Simulation summary

1. TiMoNi6 (#25): r2SCAN meta-GGA reflectance at 450 nm 64 %, reflectance at 550 nm 61 %, reflectance at 633 nm 62 %, reflectance at 650 nm 62 %
2. Y4AgAl3 (#123): r2SCAN meta-GGA reflectance at 450 nm 56 %, reflectance at 550 nm 59 %, reflectance at 633 nm 61 %, reflectance at 650 nm 61 %
3. SrRuZn2Ga (P4/mmm): r2SCAN meta-GGA reflectance at 450 nm 40 %, reflectance at 550 nm 36 %, reflectance at 633 nm 30 %, reflectance at 650 nm 28 %
4. Sc4RuCu (P4/mmm): r2SCAN meta-GGA reflectance at 450 nm 39 %, reflectance at 550 nm 42 %, reflectance at 633 nm 53 %, reflectance at 650 nm 55 %
5. Ag4TeSe (Amm2): r2SCAN meta-GGA reflectance at 450 nm 34 %, reflectance at 550 nm 31 %, reflectance at 633 nm 32 %, reflectance at 650 nm 33 %
6. Li3Cu4Ga2 (P-3m1): r2SCAN meta-GGA reflectance at 450 nm 55 %, reflectance at 550 nm 87 %, reflectance at 633 nm 90 %, reflectance at 650 nm 91 %
7. ZrPdIn (#194): r2SCAN meta-GGA reflectance at 450 nm 53 %, reflectance at 550 nm 55 %, reflectance at 633 nm 58 %, reflectance at 650 nm 57 %
8. Ca3PdGa3Sn2 (#189): r2SCAN meta-GGA reflectance at 450 nm 51 %, reflectance at 550 nm 62 %, reflectance at 633 nm 57 %, reflectance at 650 nm 57 %
9. WCrSi4 (#123): r2SCAN meta-GGA reflectance at 450 nm 49 %, reflectance at 550 nm 47 %, reflectance at 633 nm 45 %, reflectance at 650 nm 45 %
10. YScIrZn (#216): r2SCAN meta-GGA reflectance at 450 nm 37 %, reflectance at 550 nm 32 %, reflectance at 633 nm 38 %, reflectance at 650 nm 39 %
11. Ti3CSbN (P-3m1): r2SCAN meta-GGA reflectance at 450 nm 43 %, reflectance at 550 nm 51 %, reflectance at 633 nm 63 %, reflectance at 650 nm 64 %
12. Mg3Ni (#136): r2SCAN meta-GGA reflectance at 450 nm 66 %, reflectance at 550 nm 59 %, reflectance at 633 nm 57 %, reflectance at 650 nm 57 %
13. BaSrAg2Bi2 (#164): r2SCAN+rVV10 reflectance at 450 nm 51 %, reflectance at 550 nm 52 %, reflectance at 633 nm 51 %, reflectance at 650 nm 50 %
14. Ti2NbGa4 (#139): r2SCAN meta-GGA reflectance at 450 nm 46 %, reflectance at 550 nm 50 %, reflectance at 633 nm 49 %, reflectance at 650 nm 49 %
15. Na2Pd3Si (#166): r2SCAN meta-GGA reflectance at 450 nm 45 %, reflectance at 550 nm 51 %, reflectance at 633 nm 48 %, reflectance at 650 nm 48 %
16. UAsTe (#129): r2SCAN+rVV10 reflectance at 450 nm 36 %, reflectance at 550 nm 34 %, reflectance at 633 nm 35 %, reflectance at 650 nm 36 %
17. ZrCoZnIn (F-43m): r2SCAN meta-GGA reflectance at 450 nm 49 %, reflectance at 550 nm 48 %, reflectance at 633 nm 51 %, reflectance at 650 nm 51 %
18. Sr2Rh3Sn4 (#69): r2SCAN meta-GGA reflectance at 450 nm 53 %, reflectance at 550 nm 55 %, reflectance at 633 nm 56 %, reflectance at 650 nm 55 %
19. La2Zn4AlGe3 (#115): r2SCAN meta-GGA reflectance at 450 nm 57 %, reflectance at 550 nm 56 %, reflectance at 633 nm 55 %, reflectance at 650 nm 55 %
20. La2MgNi2 (Cmmm): r2SCAN meta-GGA reflectance at 450 nm 54 %, reflectance at 550 nm 57 %, reflectance at 633 nm 57 %, reflectance at 650 nm 59 %
21. Ca2PtGaO6 (#14): r2SCAN meta-GGA reflectance at 450 nm 20 %, reflectance at 550 nm 15 %, reflectance at 633 nm 13 %, reflectance at 650 nm 12 %
22. Y3Pd4Si4 (#71): r2SCAN meta-GGA reflectance at 450 nm 46 %, reflectance at 550 nm 46 %, reflectance at 633 nm 46 %, reflectance at 650 nm 46 %
23. RhBi (#62): r2SCAN meta-GGA reflectance at 450 nm 47 %, reflectance at 550 nm 50 %, reflectance at 633 nm 54 %, reflectance at 650 nm 55 %
24. Rh3Be5 (Cmmm): r2SCAN meta-GGA reflectance at 450 nm 51 %, reflectance at 550 nm 52 %, reflectance at 633 nm 56 %, reflectance at 650 nm 56 %
25. Ca2TiPt4Si3 (#115): r2SCAN meta-GGA reflectance at 450 nm 46 %, reflectance at 550 nm 47 %, reflectance at 633 nm 49 %, reflectance at 650 nm 48 %
26. TiNbPd4 (#47): r2SCAN meta-GGA reflectance at 450 nm 52 %, reflectance at 550 nm 49 %, reflectance at 633 nm 51 %, reflectance at 650 nm 52 %
27. Ir2Cu3Zn3 (#47): r2SCAN meta-GGA reflectance at 450 nm 49 %, reflectance at 550 nm 54 %, reflectance at 633 nm 56 %, reflectance at 650 nm 56 %
28. ZrCuAs2 (I4/mmm): r2SCAN meta-GGA reflectance at 450 nm 52 %, reflectance at 550 nm 55 %, reflectance at 633 nm 55 %, reflectance at 650 nm 54 %
29. Sc4PdCuGa2 (#166): r2SCAN meta-GGA reflectance at 450 nm 38 %, reflectance at 550 nm 42 %, reflectance at 633 nm 43 %, reflectance at 650 nm 42 %
30. SrCa2Mg2 (P4/mbm): r2SCAN meta-GGA reflectance at 450 nm 54 %, reflectance at 550 nm 66 %, reflectance at 633 nm 62 %, reflectance at 650 nm 63 %
31. Mg2Pd3Zn6 (#2): r2SCAN meta-GGA reflectance at 450 nm 57 %, reflectance at 550 nm 62 %, reflectance at 633 nm 68 %, reflectance at 650 nm 69 %
32. Sc3AgGa12 (P4/mmm): r2SCAN meta-GGA reflectance at 450 nm 73 %, reflectance at 550 nm 74 %, reflectance at 633 nm 73 %, reflectance at 650 nm 73 %